DFT results

PBEsol gives the band of the bend of OH bonded to Si (mixed with the Si-O stretch of OH bonded to Si; motion of the slab's own bonds; the lower in wavenumber of 2 such; one mode per cell) at the reacting site before the step O-SiMe3* + [AlMe2(OiPr)]2 → O-Al2Me3(OiPr)2* + SiMe4 (earlier: SiMe3(NMe2) binds at O-H and loses NMe2 as HNMe2) on α-cristobalite SiO2(101) surface with 4.9 single silanol groups per nm² (1.6 nm² cell) (remark: not checked against measurements; rough, from few k-points) an infrared band strength per cell, summed over the two in-plane axes of 58 km/mol.